First-principles data

1. La₅RuSn₃ (P6₃/mcm): r2SCAN electrons per atom (filled shells, Sn 5s) 1.4, band centre from the Fermi level (filled shells, Sn 5s) -6.75 eV, electrons per atom (filled shells, Sn 5p) 3.0, band centre from the Fermi level (filled shells, Sn 5p) -1.39 eV
2. AgCuSbS₄ (Imma): r2SCAN electrons per atom (filled shells, Sb 5p) 2.4, electrons per atom (filled shells, S 3p) 4.7, band centre from the Fermi level (filled shells, S 3p) -3.47 eV
3. cubic K₂TeBr₆ (Fm-3m): r²SCAN+rVV10 electrons per atom (filled shells, K 3p) 6.0, band centre from the valence band top (filled shells, K 3p) -13.01 eV, electrons per atom (filled shells, Te 5s) 2.0, band centre from the valence band top (filled shells, Te 5s) -10.89 eV, electrons per atom (filled shells, Te 5p) 2.9, electrons per atom (filled shells, Br 4p) 5.4
4. Cs2TiCl2F4 (C2/m): r²SCAN+rVV10 electrons per atom (filled shells, F 2p) 5.6, band centre from the valence band top (filled shells, F 2p) -2.67 eV
5. Sr(H₂S)(SH)₂ (Pmc2₁): r²SCAN+rVV10 electrons per atom (filled shells, H 1s) 0.6, band centre from the valence band top (filled shells, H 1s) -5.22 eV, electrons per atom (filled shells, S 3p) 4.8, band centre from the valence band top (filled shells, S 3p) -1.90 eV
6. C₆H₅AlO₆P₂ (P2₁/c): r²SCAN+rVV10 electrons per atom (filled shells, Al 3p) 0.7, band centre from the valence band top (filled shells, Al 3p) -5.29 eV, electrons per atom (filled shells, H 1s) 0.6, band centre from the valence band top (filled shells, H 1s) -5.25 eV, electrons per atom (filled shells, C 2p) 2.9, band centre from the valence band top (filled shells, C 2p) -3.80 eV
7. GaGe₂Si (I-42d): r2SCAN electrons per atom (filled shells, Ge 4p) 2.7, band centre from the Fermi level (filled shells, Ge 4p) -2.80 eV, electrons per atom (filled shells, Si 3p) 2.6, band centre from the Fermi level (filled shells, Si 3p) -3.36 eV
8. Pd₃Au₄Bi (Immm): r2SCAN electrons per atom (filled shells, Pd 4d) 9.4, band centre from the Fermi level (filled shells, Pd 4d) -2.34 eV, electrons per atom (filled shells, Au 5d) 9.7, band centre from the Fermi level (filled shells, Au 5d) -4.31 eV, electrons per atom (filled shells, Bi 6s) 1.8, band centre from the Fermi level (filled shells, Bi 6s) -11.09 eV
9. Ag9In2Ga (P4/mmm): r2SCAN electrons per atom (filled shells, Ga 4s) 1.5, band centre from the Fermi level (filled shells, Ga 4s) -6.36 eV, electrons per atom (filled shells, Ga 4p) 2.5, band centre from the Fermi level (filled shells, Ga 4p) -3.31 eV
10. Rb₃NaPa₂Te₆ (C2/m): r²SCAN+rVV10 electrons per atom (filled shells, Rb 4p) 6.0, band centre from the valence band top (filled shells, Rb 4p) -11.79 eV, electrons per atom (filled shells, Pa 6d) 2.5, electrons per atom (filled shells, Pa 5f) 1.8, band centre from the valence band top (filled shells, Pa 5f) -0.67 eV, electrons per atom (filled shells, Te 5s) 1.7
11. NiRuTe₄ (P2₁/c): r2SCAN electrons per atom (filled shells, Ni 3d) 8.7, band centre from the Fermi level (filled shells, Ni 3d) -2.40 eV, electrons per atom (filled shells, Ru 4d) 7.5, band centre from the Fermi level (filled shells, Ru 4d) -2.22 eV, electrons per atom (filled shells, Te 5s) 1.8, band centre from the Fermi level (filled shells, Te 5s) -11.89 eV
12. Y₆Te₃Se₂S (C2/m): r²SCAN+rVV10 electrons per atom (filled shells, Y 4d) 2.2, electrons per atom (filled shells, Te 5s) 1.6, band centre from the Fermi level (filled shells, Te 5s) -12.64 eV, electrons per atom (filled shells, Te 5p) 4.6, band centre from the Fermi level (filled shells, Te 5p) -4.23 eV, electrons per atom (filled shells, Se 4p) 4.6